MACE-MPA-0 (machine-learned potential) run on FeCo2Pd2 (space group I4/mmm) finished: G_VRH = 52.92 GPa, VRH Young's modulus = 142.4 GPa, stiffness matrix element C11 = 205.2 GPa, stiffness matrix element C12 = 104.8 GPa, stiffness matrix element C13 = 146.8 GPa, stiffness matrix element C33 = 173.2 GPa